DFT results

Q: What does optB88-vdW//rev-vdW-DF2 give for metal–ligand bond scission on Ir(211) (Ir(cyclo[C(CHCH3)CHCHCHCH])(cod)* → Ir(cod)* + cyclo[C(CHCH3)CHCHCHCH]*) (cod: 1,5-cyclooctadiene) (remark: the same calculation in rev-vdW-DF2 missed its lab check; the barrier may be far too high, as the path may not begin at the reactant's lowest pose)?
A: The activation barrier from the adsorbed reactant is 0.70 eV.

Task: estimate the rev-vdW-DF2 result for Co(CH3CH(CH3)NC(CH3)NC(CH3)CH3) adsorbed on Co/Si-terminated CoSi(100) (remark: this method missed its lab check).
Answer: formation energy (against Co(s), CH4(g), NH3(g) and H2(g)) 5.82 eV